r2SCAN meta-GGA run on tetragonal RhCoCr2 (space group No. 139) finished: Co quadrupolar coupling constant C_Q (absolute value) = 71.8 MHz, highest NQR transition frequency for Co = 15.2 MHz, V_zz(Rh) = -1.53 ×10²¹ V/m², asymmetry parameter of the electric field gradient at Rh = 0.46
r²SCAN+rVV10 run on tetragonal AmCs2Cl6 (space group No. 139) finished: magnetization M = 0.56 μ_B/atom
HSE06 hybrid DFT run on Na3Ti2VTe6 (space group C2/m) finished: calculated lowest direct bandgap = 0.64 eV
r²SCAN shifted to the HSE06 gap run on Dy5(BO3)2F9 (space group C2/c) finished: long-wavelength limit of the optical refractive index n_∞ = 1.68, electronic contribution to the dielectric constant = 2.81, index of refraction at 589 nm = 1.69, Δn(λ → ∞) = 0.027, optical birefringence at 589 nm = 0.028, Abbe number = 81
r²SCAN+rVV10 run on cubic BiSr3I3 (space group No. 221) finished: V_zz(Sr) = -7.21 ×10²¹ V/m², asymmetry parameter of the electric field gradient at Sr = 0.00, Sr quadrupolar coupling constant C_Q (absolute value) = 53.2 MHz, highest NQR transition frequency for Sr = 8.86 MHz, V_zz(Bi) = 0.00 ×10²¹ V/m², V_zz(I) = -14.4 ×10²¹ V/m²
r2SCAN meta-GGA run on Fe8Sn2B3 (space group Pmmn) finished: occupation n_2p per B atom = 2.8, band center ε_2p − E_F of occupied B states = -5.23 eV
r2SCAN meta-GGA run on Cs2Na2CeSe4 (space group C2/m) finished: electronic band gap at the r2SCAN level without SOC = 0.98 eV
r²SCAN+rVV10 run on C5H7NO5S (space group P21/c) finished: effective mass of electrons = 6.90 m0